Within rSCAN, monoclinic ordered Ge0.375Sn0.125Si0.5 [Cm] (remark: doubtful: it includes the strain energy of another functional's geometry) is found to have a formation energy per atom of 0.05 eV atom⁻¹.

Within r2SCAN+D3(BJ), TaMo7 [R-3m] is found to have a theoretical VBM–CBM gap of 0.00 eV.

Within PBEsol, hexagonal Co3RuNb2 [P63/mmc] is found to have a magnetic moment of 0.19 Bohr magnetons per atom.

cubic Al2Y6C [Fm-3m] was studied in PET-OMat-S (machine-learned potential), where its volume per atom equals 25.3 Å3/atom.